DFT results

HfO4Zr in P2_1, tungsten substitutional on hafnium, ordered alloy, at the chemical-potential limit that minimizes the defect formation energy, μ_W = 0 eV and μ_Hf = -5.11 eV referenced to the elements | r2SCAN with HSE06 band edges (remark: not checked against measurements) | energy of formation for net charge +2 with the electron chemical potential at the VBM: -5.52 eV | energy of formation for net charge +1 with the electron chemical potential at the VBM: -2.45 eV | energy of formation for net charge 0 with the electron chemical potential at the VBM: 0.90 eV | energy of formation for net charge -1 with the electron chemical potential at the VBM: 5.55 eV | energy of formation for net charge -2 with the electron chemical potential at the VBM: 10.34 eV | energy of formation for net charge -3 with the electron chemical potential at the VBM: 15.26 eV
gaseous InMe2(OH2), name: aquadimethylindium | ωB97M-V//ωB97X-D3(BJ) | indium 5p content of the orbital containing the added electron in the fragmented negative ion: 32 % | indium 5s content of the orbital containing the added electron in the fragmented negative ion: 30 % | carbon 2p content of the orbital containing the added electron in the fragmented negative ion: 20 % | hydrogen 1s content of the orbital containing the added electron in the fragmented negative ion: 6 % | carbon 2s content of the orbital containing the added electron in the fragmented negative ion: 4 % | fraction of the fragmented anion's excess-electron orbital lying outside the occupied free-atom shells: 6 %
Al7BN8 in Cm, ruthenium substitutional on boron, ordered phase of the alloy | HSE | highest stable defect charge state: 2 e | lowest stable net charge: -2 e
amorphous Si2N2O network, one H2 molecule, site: one cell's bottleneck, ring: 5 Si, 4 N, 1 O, center to nearest atom of undisturbed glass: 1.87 Å, shortest contact: H–N 1.93 Å | transition-state theory on r2SCAN+rVV10 (remark: not checked against measurements; a learned potential made the glass; uncertain by an order of magnitude or more; a real film may be far more permeable) | cell-specific log10 permeability (mol/(m s Pa), dilute gas, T = 25 °C): -44.3 | cell-specific log10 permeability (mol/(m s Pa), dilute gas, T = 200 °C): -33.0 | cell-specific log10 permeability (mol/(m s Pa), dilute gas, T = 400 °C): -27.3 | cell-specific log10 permeability (mol/(m s Pa), dilute gas, T = 900 °C): -21.4
GeIrLu in Pnma, relaxed using the r2SCAN functional, b the shortest axis and c the longest | r²SCAN | ballistic conductance per unit area across the (001) plane: 0.206 ×10¹⁵ S/m² | ballistic conductance per unit area across the (100) plane: 0.180 ×10¹⁵ S/m² | ballistic conductance per unit area across the (010) plane: 0.244 ×10¹⁵ S/m² | ballistic conductance per unit area across the (110) plane: 0.227 ×10¹⁵ S/m² | ballistic conductance per unit area across the (101) plane: 0.207 ×10¹⁵ S/m² | ballistic conductance per unit area across the (011) plane: 0.250 ×10¹⁵ S/m²
amorphous form of In2O3, In atom (bonded to 6 O; 3.91 Å from the defect) at an O vacancy (charge +2; the missing O was bonded to 3 In; nearest metals In at 2.1 Å, In at 2.1 Å, In at 2.3 Å, In at 3.5 Å and In at 3.6 Å) | LAK on r2SCAN geometries (remark: such values missed their lab check, which had only other elements; a learned potential made the glass; includes a lasting rearrangement of the glass) | ¹¹⁵In C_Q: 211 MHz
In-Ga-Zn oxide (amorphous, 1:1:2 metal atomic ratio), O atom (bonded to 2 Ga and 1 Zn at 1.84 to 2.00 Å) (the lower in coupling of 2 such), quenched structure 5, no defects | HSE06 on r2SCAN geometries (remark: such values missed their lab check; a learned potential made the glass) | ¹⁷O quadrupole coupling C_Q (eQV_zz/h): 5.50 MHz
the gas-phase dissociative ionization e⁻ + SnMe3(NCO) → SnMe2(NCO)⁺ + CH3 + 2 e⁻ | PBE0-D3(BJ)//ωB97X-D3(BJ) (remark: not checked against measurements) | thermodynamic energy threshold E_thr at 0 K: 9.80 eV
an adlayer of atomic N on Si-terminated CoSi2(111), 1.12 nm² cell | r2SCAN+rVV10//rev-vdW-DF2 (remark: not checked against measurements; the surface itself rearranges; at best metastable in rev-vdW-DF2; may be far too high, as forms that rebuild the surface were set aside) | mean reaction energy per adsorbate for forming the adlayer from N2(g), at 11.7 nm⁻²: -0.45 eV | mean reaction energy per adsorbate for forming the adlayer from N2(g), at 14.3 nm⁻²: -0.39 eV
the gas-phase dissociation Ti(tBu)Cl3 → Ti(tBu)Cl2 + Cl | PBE0-D3(BJ)//ωB97X-D3(BJ) (remark: not checked against measurements) | D_0: 4.24 eV
gaseous Nb(NH2)4⁻, triplet, anion of: tetraamidoniobium | r2SCAN-D4//ωB97X-D3(BJ) (remark: a ground state's spin is unsure; the ion is at best metastable) | electronic energy of the singlet state with respect to the triplet state: 0.08 eV
surface reaction CF3C(O)CC(O)O_ads → CF2C(O)CC(O)O_ads + F_ads on single-crystal Cu(111) | r2SCAN+rVV10//rev-vdW-DF2 (remark: the same calculation in rev-vdW-DF2 missed its lab check) | barrier height from the adsorbed reactant to the transition state: 0.81 eV
gas-phase dissociation W(NtBu)2(NMe2) → W(NtBu)2 + NMe2 | ωB97M-V//ωB97X-D3(BJ) (remark: not checked against measurements; spin-contaminated) | D_0: 3.92 eV
Si0.5Ge0.5(100)-(2×1) slab with every dimer atom bonded to a single F, etch step (*Ge)2(*GeF)SiF + HF(g) → (*Ge)2SiF2 + *GeHF (HF breaking the Si-Ge dimer bond), 1.22 nm² cell, Si site starting with one 1.59 Å bond to F and 2.38, 2.39 and 2.46 Å bonds to Ge | transition-state theory on HSE06-D3(BJ)//r2SCAN+rVV10 (remark: r2SCAN+rVV10 missed its lab check on barriers; one random arrangement of the alloy) | log10 r (r in s⁻¹ per free site) from the gas phase at 1 Torr, 25 °C: -14.3 | log10 r (r in s⁻¹ per free site) from the gas phase at 1 Torr, 250 °C: -6.9 | log10 r (r in s⁻¹ per free site) from the gas phase at 1 Torr, 600 °C: -2.8 | log10 of the surface reaction rate constant in s⁻¹ at 25 °C, from the adsorbed state: -9.0 | log10 of the surface reaction rate constant in s⁻¹ at 250 °C, from the adsorbed state: 0.4 | log10 of the surface reaction rate constant in s⁻¹ at 600 °C, from the adsorbed state: 5.5
adlayer of acac on Si-terminated MnP-type RhSi(011) (axes b < a < c), 1.58 nm² cell, acac: acetylacetonate | r2SCAN+rVV10//rev-vdW-DF2 (remark: not checked against measurements) | adsorbate formation energy, averaged over all adsorbates at 0.6/nm², with respect to CH4(g), H2O(g) and H2(g): 4.18 eV | adsorbate formation energy, averaged over all adsorbates at 1.3/nm², with respect to CH4(g), H2O(g) and H2(g): 4.18 eV | adsorbate formation energy, averaged over all adsorbates at 1.9/nm², with respect to CH4(g), H2O(g) and H2(g): 4.22 eV | adsorbate formation energy, averaged over all adsorbates at 2.5/nm², with respect to CH4(g), H2O(g) and H2(g): 4.22 eV | adsorbate formation energy, averaged over all adsorbates at 3.2/nm², with respect to CH4(g), H2O(g) and H2(g): 4.51 eV
5-layer MoS2 slab with the stacking sequence AbA-BcB-AbA-CaC-AbA, stacking listed bottom to top, anions in uppercase | rev-vdW-DF2 with spin-orbit coupling (remark: not checked against measurements) | VB edge position at Γ relative to E_vac on the upper side: -5.509 eV | VBM weight on layer 1 from the bottom: 10 % | VBM weight on layer 2 from the bottom: 42 % | VBM weight on layer 3 from the bottom: 34 % | VBM weight on layer 4 from the bottom: 12 % | VBM weight on layer 5 from the bottom: 2 %
the third intermediate in the aqueous cleavage of the Si-O bond of Si(OH)3-OSiH3 (a cluster model of SiO2) by water (helped by acetic acid), 3 further explicit waters, etchant at 1 mol/L, associative path; at this point: adduct | B3LYP-D4/C-PCM | Si–O(leaving group) distance: 2.007 Å
GaInO4Zn in R3m, beryllium substitutional on gallium, ordered host, defect charge -1, defect density 1E20/cm³, carrier scattering of phonons omitted, direction-averaged | r2SCAN + T-matrix and Boltzmann transport (remark: this method missed its lab check on dopants that give free carriers; the defect's scattering is probably a little low; the real, disordered material conducts heat much less well) | lattice thermal conductivity at room temperature with defect scattering from force-constant changes only: 21.2 W/(m·K)
monoclinic P21/c Hf0.5Zr0.5O2 with 3.12% cation-site Ba doping and 1.56% of O sites vacant for charge compensation, epitaxially strained to the (001) plane of the polar phase at +3% biaxial strain, in its own lowest-energy orientation, single Zr16Hf15BaO63 SQS | GGA-PBEsol (remark: not checked against measurements) | minimum pseudocubic lattice parameter: 5.105 Å | intermediate axis length of the pseudocubic unit cell: 5.188 Å | maximum pseudocubic lattice parameter: 5.420 Å
the Σ13 (320)[001] symmetric tilt grain boundary in fcc Ag | PBEsol + Landauer transport (remark: the same calculation in r2SCAN missed its lab check) | AR: 0.125 fΩ m² | mean reflection coefficient for electrons: 10.1 % | area-normalized Landauer conductance: 0.8065 ×10¹⁵ S/m²
Ga-Zn-O in the amorphous phase (Ga:Zn at. ratio 2:1), 24 Zn atoms, quenched structure 1, no defects | r²SCAN (remark: not checked against measurements; a learned potential made the glass) | mean initial-state 1s binding energy of the 18 Zn atoms bound to 4 O minus that of all Zn atoms: -0.05 eV | mean initial-state 1s binding energy of the 4 Zn atoms bound to 5 O minus that of all Zn atoms: 0.08 eV
amorphous TiO2 surface with an OH density of 4.1 nm⁻², reaction O-H* + Ru(EtCp)(dmpd) → O-Ru(dmpd)* + EtCpH (Ru(EtCp)(dmpd) = (2,4-dimethylpentadienyl)(ethylcyclopentadienyl)ruthenium), supercell area 1.46 nm², p_gas = 10 Pa | transition-state theory on r2SCAN+rVV10 (remark: this method missed its lab check on sticking probabilities; one patch of a glass that a learned potential made; the product can fall back, so it assumes a further step that takes 1 s; with estimated vibrations) | log10 of the net rate per site in s⁻¹ at 150 °C, ignoring competing reactions: -11.0 | log10 of the net rate per site in s⁻¹ at 250 °C, ignoring competing reactions: -10.0 | log10 of the net rate per site in s⁻¹ at 350 °C, ignoring competing reactions: -8.5 | log10 of the net rate per site in s⁻¹ at 450 °C, ignoring competing reactions: -7.3
gas-phase DEA reaction WO2Cl2 + e⁻ → WOCl2⁻ + O | CCSD(T)//ωB97X-D3(BJ) (remark: not checked against measurements; some of this molecule's thresholds have a large triples correction) | thermodynamic energy threshold E_thr at 0 K: 5.05 eV
gas-phase reaction Al(CH3)ClI → AlClI + CH3 | optB88-vdW//PBE0-D3(BJ) (remark: not checked against measurements) | ΔH_r(T = 298 K): 317.3 kJ/mol
In-Ga-Zn oxide (amorphous, 3:1:2 metal atomic ratio), O atom (bonded to 2 In and 1 Ga; 3.02 Å from the defect) at interstitial H (charge -1; as a hydroxyl; nearest metals Zn at 2.3 Å, In at 2.4 Å, In at 2.7 Å, In at 2.8 Å and In at 3.0 Å) | r²SCAN (remark: such values missed their lab check; a learned potential made the glass; metals trap two of the electrons, and in HSE06 such forms are almost never as stable as charge +1; includes a lasting rearrangement of the glass) | ¹⁷O quadrupole coupling C_Q (eQV_zz/h): 4.55 MHz | η_Q: 0.43
an isolated pair of neutral K and Tc atoms, lowest electronic state found, classical scattering by the repulsive part of the potential, by centre-of-mass energy | scalar-relativistic PBE0 (remark: not checked against measurements) | σ_MT(E = 100 eV): 3.95 Å² | σ_MT(E = 300 eV): 2.42 Å² | σ_MT(E = 1000 eV): 1.29 Å² | σ_MT(E = 3000 eV): 0.630 Å²
a free-standing (010) film of 5 cation layers cut from monoclinic (P21/c) HfO2, bare | LDA on r2SCAN+rVV10 geometries (remark: not checked against measurements; it may have no barrier to the lower form; only metastable) | E_surf (mean of both faces): 2.1 J/m^2 | E_rel (reference: bulk monoclinic P21/c): 686.7 meV per cation | magnitude of the vacuum-level step across the film: 0.04 eV
HfO2 in the tetragonal P42/nmc structure with Y replacing 6.25% of the cations and F replacing 3.12% of the anions, zero pressure, one Hf30Y2O62F2 SQS | r2SCAN+rVV10 (remark: the tetragonal cell is distorted, and is tetragonal only on average; the atoms moved further after the cell was relaxed, which leaves some stress) | density: 10.192 g/cc
α-Al2O3, fluorine substitutional on oxygen, direction-averaged, q = +1, n_def = 1e20 cm⁻³, carrier-phonon scattering not included | r2SCAN + T-matrix and Boltzmann transport (remark: this method missed its lab check on dopants that give free carriers; the defect's scattering is probably a little low) | lattice thermal conductivity at room temperature with defect scattering from force-constant changes only: 37.0 W/(m·K)
the Σ51 (117)[1-10] symmetric tilt grain boundary in fcc Au | r²SCAN (remark: not checked against measurements) | work of separation relative to the crystal's relaxed free surfaces: 1.79 J/m^2 | perfect-crystal cleavage energy for the planes of the boundary: 2.13 J/m^2
gas-phase dissociative ionization e⁻ + TaCl4(acac) → TaCl4 + acac⁺ (rearranged) + 2 e⁻, acac: acetylacetonato | r2SCAN-D4//ωB97X-D3(BJ) (remark: not checked against measurements) | thermodynamic energy threshold E_thr at 0 K: 12.82 eV
the reaction Ru(dmbd)(CO)3* + O* → Ru(dmbd)(CO)2* + CO2* on Ru(0001) precovered with 7.5 O per nm², 1.59 nm² cell, dmbd: 2,3-dimethylbutadiene | rev-vdW-DF2 (remark: this method missed its lab check on clean surfaces' barriers; the barrier may be too high, as the path starts above the reactants' lowest state; only an estimate, as no saddle converged; the clean surface's cell may differ in width; the clean surface's value is doubtful) | ΔE_TS relative to the clean surface (gas-phase reference for both): 3.23 eV